First-principles data

optB88-vdW//rev-vdW-DF2 run on reaction Rh(acac)(cod)* → Rh(acac)* + cod* on Rh(111) precovered with 10.2 H per nm², 1.57 nm² cell, acac: acetylacetonate, cod: 1,5-cyclooctadiene (remark: the same calculation in rev-vdW-DF2 missed its lab check on clean surfaces' barriers; the clean surface's value is doubtful; only an estimate, as no saddle converged) finished: transition-state energy relative to that on the clean surface, both referenced to the gas phase = 0.35 eV
r2SCAN+rVV10//rev-vdW-DF2 run on surface reaction SiH3N(CH3)2(ad) → SiH2N(CH3)2(ad) + H(ad) on the Si termination of C54-TiSi2(111) in the presence of 8.8 preadsorbed Br atoms per nm², 1.36 nm² cell (remark: the same calculation in rev-vdW-DF2 missed its lab check on clean surfaces' barriers; the layer has a lower arrangement that the search missed; the surface itself rearranges; the search may have missed a lower arrangement of the layer; may include a further rebuilding of the surface; the layer is metastable; it binds differently on the clean surface) finished: transition-state energy relative to that on the clean surface, both referenced to the gas phase = 2.17 eV